| Crystal | Symmetry | System | Functional | Remark | Result |
|---|---|---|---|---|---|
| Hf2Ti3Ge4 | P21/c | (010) surface, 10.3 Å film | r2SCAN+SOC | - | density of states within about 0.2 eV of the Fermi energy 0.686 states/eV per atom |
| BaAuGe | P2₁3, No. 198 | - | MS-B86bl | - | density of states within about 0.4 eV of the Fermi energy 0.470 states/eV per atom |
| Y₅HfP₆ | C2/m, No. 12 | As_P defect (site 1 of 2), 1 out of 18 | HSE06 hybrid DFT | doubtful: it includes the strain energy of another functional's geometry | energy of substitution 0.21 eV |
| ZrSe₂I₂ | C2/m, No. 12 | - | HSE03+SOC | - | calculated band gap Eg 1.65 eV |
| Ag₂Fe₂Rh₈AlGa₃ | I4/mmm, No. 139 | - | MS1 | - | density of states within about 0.4 eV of the Fermi energy 0.488 states/eV per atom; spin polarization near the Fermi level -8.33 %; maximum atom-resolved spin moment 3.322 Bohr magnetons |
| Li₂Ba₂SbBi | P6̄m2, No. 187 | (112̄0) facet, d_slab = 9.8 Å | r2SCAN+D4 | doubtful: it includes the strain energy of another functional's geometry | surface energy 0.70 J/m2 |
| Ag₂HgGeSe₂Te₂ | Fmm2, No. 42 | (1 1 0) facet, d_slab = 9.2 Å | GAM | - | calculated band gap Eg 0.96 eV |
| HfTi₂GeO₈ | Pm, No. 6 | Hf_Ti[0] defect (site 1 of 2), 24 atoms per supercell | GW (G0W0 from r2SCAN) | - | calculated width of the largest electronic gap close to EF 5.792 eV; calculated energy gap between occupied and unoccupied states 5.792 eV |